| compound | case | method | remark | reactive adsorption energy from the gas (negative if exothermic) [eV] |
|---|---|---|---|---|
| hexafluorobutadiene adsorbed on Si(100)-(2×1), with one H on each dimer atom | coverage 0.85 per nm², reacted: split into C4F5 (on Si) and F (on Si), 1 C-F bond opened | RPBE-D3//r²SCAN+rVV10 | not checked against measurements; other products may be lower | -2.10 |